Compound & Case & Functional & Remark & Principal ²⁷Al hyperfine value (smallest in size) [MHz] & Principal ²⁷Al hyperfine value (middle in size) [MHz] & Principal ²⁷Al hyperfine value (largest in size) [MHz] \\
\hline
corundum (Al$_{2}$O$_{3}$) & substitutional Si impurity at the Al site next to a substitutional Si impurity at the Al site (Si$_{Al}$–Si$_{Al}$), charge +1, spin 1/2, about C1 symmetry, nucleus: Al with 6 O at 1.84 to 1.98 Å, 3.36 Å from the atom with the most spin & hybrid DFT (HSE06) & this charge is never the stable one; the isotropic part lacks core polarization & 15.8 & 15.9 & 19.3 \\